Computed values

crystal	space group	functional	volume per atom [Å³/atom]
CoPd	Pmma	DFT-PBEsol	12.7
Lu3ScHfN4	Cm	DFT-r2SCAN	14.1